Compound & System & Theory & Remark & Result \\
\hline
gas-phase ligand substitution of IrF6 with SiH3N(CH3)2, giving Ir(N(CH3)2)F5 and releasing SiH3F & - & PW6B95-D3(BJ)//ωB97X-D3(BJ) & not checked against measurements; part of the path wasn't followed, so the barrier may be higher; strong spin-orbit coupling is left out & transition-state enthalpy at 298 K (relative to the separated reactants, doublet path) -29.1 kJ/mol \\
gas-phase reaction SiCl(CH3)3 + Si(NH2)(OSiH3)3 → Si(CH3)3(NHSi(OSiH3)3) + HCl & second reactant: a molecular model of an amino group on oxide; surface modeled: silicon oxynitride & r2SCAN-D4//ωB97X-D3(BJ) & not checked against measurements & singlet TS enthalpy at 298 K with respect to the isolated reactants (step 1 of 2) 78.4 kJ/mol \\
addition reaction MoO2I2 + HCHO → Mo(HCOO)(OH)I2 in the gas phase & - & PW6B95-D3(BJ)//ωB97X-D3(BJ) & not checked against measurements & singlet TS enthalpy at 298 K with respect to the isolated reactants (step 1 of 2) 73.2 kJ/mol \\
abstraction reaction MoO2I2 + H → MoO2I + HI in the gas phase & - & CCSD(T)//ωB97X-D3(BJ) & the same calculation in ωB97M-V missed its lab check on activation energies; the saddle lies below the separated products; part of the path wasn't followed, so the barrier may be higher; a far lower saddle may exist; its basis overbinds saddles with such heavy atoms, so the barrier is probably too low & transition-state enthalpy at 298 K (relative to the separated reactants, doublet path) -62.1 kJ/mol \\
gas-phase ligand exchange Rh(C2H4)2Cp + AlH3 → RhH(C2H4)2 + AlH2Cp & - & PW6B95-D3(BJ)//ωB97X-D3(BJ) & not checked against measurements & singlet TS enthalpy at 298 K with respect to the isolated reactants (step 1 of 2) 8.3 kJ/mol \\
vapor-phase conversion of MoCl4 into MoH2Cl4 via H2 oxidative addition & - & CCSD(T)//ωB97X-D3(BJ) & the same calculation in ωB97M-V missed its lab check on activation energies; part of the path wasn't followed, so the barrier may be higher; its basis overbinds saddles with such heavy atoms, so the barrier is probably too low & H(TS) − ΣH(isolated reactants) at 298 K for the singlet path 185.1 kJ/mol \\
gas-phase reaction Si(OCH3)3(CH2CH2CH3) + cyclo[OSiH2OSiH2OSiH2] → Si(OCH3)2(CH2CH2CH3)(OSiH2OSiH2OSiH2OCH3) & second reactant: a molecular model of a siloxane ring of three Si; surface modeled: silica & ωB97M-V//ωB97X-D3(BJ) & not checked against measurements; a lower saddle may exist & singlet TS enthalpy at 298 K with respect to the isolated reactants (step 1 of 2) 34.9 kJ/mol \\
the gas-phase reaction Si(OCH3)3(CH2CH2CH3) + Si(NH2)4 → Si(NH2)(OCH3)2(CH2CH2CH3) + Si(NH2)3(OCH3) & second reactant: a molecular model of an amino group; surface modeled: silicon nitride & PW6B95-D3(BJ)//ωB97X-D3(BJ) & not checked against measurements; a lower saddle may exist & singlet TS enthalpy at 298 K with respect to the isolated reactants (step 1 of 2) 64.5 kJ/mol \\
vapor-phase conversion of RhCl(PF3) into RhH(SiH3)Cl(PF3) via SiH4 oxidative addition & - & PBE0-D3(BJ)//ωB97X-D3(BJ) & the same calculation in ωB97M-V missed its lab check on activation energies & enthalpy of the activated complex at 298 K relative to the separated-reactant asymptote (triplet route, elementary step 2 of 2) 35.1 kJ/mol \\
vapor-phase ligand-transfer reaction Ir(acac)(CO)2 + BH3 → IrH(CO)2 + BH2OC(CH3)(CHC(CH3)(O)) & acac: acetylacetonate & PW6B95-D3(BJ)//ωB97X-D3(BJ) & not checked against measurements & singlet TS enthalpy at 298 K with respect to the isolated reactants (step 2 of 2) -43.4 kJ/mol \\
the gas-phase oxidative addition RhCp + CH4 → RhH(CH3)Cp & - & PW6B95-D3(BJ)//ωB97X-D3(BJ) & the same calculation in ωB97M-V missed its lab check on activation energies & singlet TS enthalpy at 298 K with respect to the isolated reactants (step 2 of 2) 14.2 kJ/mol \\
gas-phase silylation Rh(hfac)(CO)2 + Si2H6 → Rh(SiH3)(CO)2 + SiH3OC(CF3)(CHC(CF3)(O)) & hfac: hexafluoroacetylacetonate & PW6B95-D3(BJ)//ωB97X-D3(BJ) & not checked against measurements & singlet TS enthalpy at 298 K with respect to the isolated reactants (step 2 of 2) 79.2 kJ/mol \\
the gas-phase reaction Hf(N(CH3)2)3Cp + SiH(NH2)3 → HfH(N(CH3)2)2Cp + Si(NH2)3(N(CH3)2) & second reactant: a molecular model of a hydride on nitride; surface modeled: silicon nitride & PBE0-D3(BJ)//ωB97X-D3(BJ) & not checked against measurements & singlet TS enthalpy at 298 K with respect to the isolated reactants (step 2 of 2) 24.5 kJ/mol \\
gas-phase ligand exchange Ru(EtCp)2 + Al(CH3)3 → Ru(EtCp)(CH3) + Al(EtCp)(CH3)2 & - & PW6B95-D3(BJ)//ωB97X-D3(BJ) & not checked against measurements & singlet TS enthalpy at 298 K with respect to the isolated reactants (step 2 of 2) 193.9 kJ/mol \\
gas-phase reaction SiCl(CH3)3 + Si(NH2)4 → Si(CH3)3(NHSi(NH2)3) + HCl & second reactant: a molecular model of an amino group; surface modeled: silicon nitride & PBE0-D3(BJ)//ωB97X-D3(BJ) & not checked against measurements & singlet TS enthalpy at 298 K with respect to the isolated reactants (step 1 of 2) 69.7 kJ/mol \\
bimolecular gas-phase exchange BBr3 + AlH3 → BHBr2 + AlH2Br & - & CCSD(T)//ωB97X-D3(BJ) & not checked against measurements; its basis overbinds saddles with such heavy atoms, so the barrier is probably too low & singlet TS enthalpy at 298 K with respect to the isolated reactants (step 2 of 2) -109.4 kJ/mol \\
gas-phase reaction HfCl4 + SiH3OSiOSiH3 → Hf(SiCl(OSiH3)2)Cl3 & second reactant: a molecular model of a twofold Si, which is a silylene; surface modeled: silica & r2SCAN-D4//ωB97X-D3(BJ) & not checked against measurements & singlet TS enthalpy at 298 K with respect to the isolated reactants (step 1 of 2) -56.9 kJ/mol \\
the gas-phase ligand exchange Rh(CH2CHCH2)(CO)2 + SiH2Cl2 → RhCl(CO)2 + SiH2ClCH2CHCH2 & - & r2SCAN-D4//ωB97X-D3(BJ) & not checked against measurements & singlet TS enthalpy at 298 K with respect to the isolated reactants (step 1 of 2) 81.7 kJ/mol \\
gas-phase oxidative addition Ir(MeCp) + CH4 → IrH(MeCp)(CH3) & - & PBE0-D3(BJ)//ωB97X-D3(BJ) & the same calculation in ωB97M-V missed its lab check on activation energies; DFT didn't confirm the whole path; strong spin-orbit coupling is left out & enthalpy of the activated complex at 298 K relative to the separated-reactant asymptote (triplet route, elementary step 2 of 2) -71.9 kJ/mol \\
bimolecular gas-phase exchange SiCl4 + AlH(CH3)2 → SiHCl3 + Al(CH3)2Cl & - & CCSD(T)//ωB97X-D3(BJ) & not checked against measurements & singlet TS enthalpy at 298 K with respect to the isolated reactants (step 2 of 2) -0.9 kJ/mol \\
the gas-phase ligand exchange MoOCl3 + BH3 → MoH(O)Cl2 + BH2Cl & - & CCSD(T)//ωB97X-D3(BJ) & not checked against measurements; its basis overbinds saddles with such heavy atoms, so the barrier is probably too low & transition-state enthalpy at 298 K (relative to the separated reactants, doublet path, step 2 of 2) -66.0 kJ/mol \\
the gas-phase ligand exchange SiF4 + AlH(CH3)2 → SiHF3 + Al(CH3)2F & - & PW6B95-D3(BJ)//ωB97X-D3(BJ) & not checked against measurements & singlet TS enthalpy at 298 K with respect to the isolated reactants (step 1 of 2) -19.1 kJ/mol \\
gas-phase oxidative addition Ru(cymene) + H2 → RuH2(cymene) & cymene: p-cymene & ωB97M-V//ωB97X-D3(BJ) (ωB97X-V for some structures) & this method missed its lab check on activation energies; DFT didn't confirm the whole path & enthalpy of the activated complex at 298 K relative to the separated-reactant asymptote (triplet route, elementary step 2 of 2) -67.4 kJ/mol \\
gas-phase ligand exchange Ti(N(CH3)2)3Cp + AlH3 → TiH(N(CH3)2)2Cp + AlH2(N(CH3)2) & - & PBE0-D3(BJ)//ωB97X-D3(BJ) & not checked against measurements; the saddle lies below the separated products; part of the path wasn't followed, so the barrier may be higher & H(TS) − ΣH(isolated reactants) at 298 K for the singlet path -104.0 kJ/mol \\